Simulation summary

Within vdW-DF2, MnPt₇ (Cmmm) is found to have a net magnetization of 0.6 μB/atom. Within DFT-r2SCAN, MnPd2Al4 (R-3m) (spins ferromagnetic) is found to have a net magnetization of 0.5 μB/atom. Ba3Fe2GeO9 (P-3m1) (on the lattice of Ba3Fe2SnO9) was studied in DFT-r2SCAN, where its net magnetization equals 0.6 μB/atom. Co₃Si (P6₃/mmc) was studied in OFR2, where its net magnetization equals 0.8 μB/atom. Rh₅Fe (P4/mmm) was studied in DFT-r2SCAN, where its net magnetization equals 0.0 μB/atom. Within DFT-HSE06, FeSCl (C2/m) (remark: doubtful: a missing or small moment may come from starting with too little spin, or none) is found to have a net magnetization of 0.3 μB/atom. MnS₆F₂ (C2/m) (-1.2% (010) biaxial strain) was studied in OFR2, where its net magnetization equals 0.6 μB/atom. MnAl (Pm-3m) (+0.8% (001) biaxial strain) was studied in DFT-HSE06, where its net magnetization equals 1.8 μB/atom. Within DFT-PBEsol, Mn₃N (P6₃22) (-0.8% (10-10) biaxial strain) is found to have a net magnetization of 0.6 μB/atom. Fe₂PtPd (Pmmm) was studied in rSCAN, where its net magnetization equals 1.8 μB/atom. Mn₇Co (R-3m) was studied in DFT-HSE06, where its net magnetization equals 3.9 μB/atom. Ba₂CoO₂Cl₂ (I4/mmm) was studied in r²SCAN+rVV10, where its net magnetization equals 0.4 μB/atom. Within DFT-HSE06, ErAlH₆ (R-3m) is found to have a net magnetization of 0.4 μB/atom. MnFe₂Ni (P4/mmm) (+1.6% (001) biaxial strain) was studied in DFT-HSE06, where its net magnetization equals 2.4 μB/atom. HfZrVSe6 (P312) was studied in DFT-HSE06, where its net magnetization equals 0.2 μB/atom. Co3Ni (I4/mmm) (+2% uniaxial strain along [110], other dimensions held) was studied in DFT-PBEsol, where its net magnetization equals 1.4 μB/atom. Cs₂LiCrH₆ (P-3m1) (collinear AFM, moments changing sign from one (10-10) plane to the next) was studied in DFT-PBEsol, where its net magnetization equals 0.0 μB/atom. Within DFT-r2SCAN, HfMnRhNi (F-43m) is found to have a net magnetization of 1.2 μB/atom. Within PBEsol+SOC, Li₅RhO₄ (C2/m) is found to have a net magnetization of 0.2 μB/atom. Within DFT-HSE06, Sn2MnSe3S3 (Cm) (+1.5% biaxial strain in the (001) plane) is found to have a net magnetization of 0.3 μB/atom. V₄Nb₂MoWTe₁₆ (Amm2) was studied in optB88-vdW, where its net magnetization equals 0.2 μB/atom. Within vdW-DF2, PdRu₆Sn₄ (P3m1) (pressurized to 9 GPa) is found to have a net magnetization of 0.2 μB/atom. FeSn₂ (I4/mcm) (+3% [100]/[001] shear strain) was studied in WC, where its net magnetization equals 0.5 μB/atom. Sc2Mn4SiGeC2 (Amm2) (+6.75% shear strain between [100] and [001]) was studied in DFT (LDA), where its net magnetization equals 0.6 μB/atom. Within HISS, Fe₅CoRh₂ (I4/mmm) (-1.5% (001) biaxial strain) is found to have a net magnetization of 2.4 μB/atom. Within DFT-HSE06, LiNiI4 (P2/m) is found to have a net magnetization of 0.2 μB/atom. V₃Se₄ (P-1) (+1.5% uniaxial strain parallel to [001]) was studied in DFT-PBEsol, where its net magnetization equals 0.0 μB/atom. CrFe₄Rh (F-43m) was studied in DFT-PBEsol (remark: doubtful), where its net magnetization equals 0.9 μB/atom. Within vdW-DF-C09, Li₂CrBr₄ (C2/m) (ε_biax = +1.6% in the (010) plane, all other strains zero) is found to have a net magnetization of 0.0 μB/atom. Within rev-vdW-DF2, CrOBrCl₃ (P1) (with the lattice vectors of MoOBrCl₃) is found to have a net magnetization of 0.1 μB/atom. Within PBEsol+SOC, Ti₂CoMg (F-43m) (with the lattice vectors of Mn₂CoMg) is found to have a net magnetization of 0.3 μB/atom. Within HLE17, MnTiCl6 (R-3) (+1.12% shear strain between [11-20] and [0001]) is found to have a net magnetization of 0.6 μB/atom.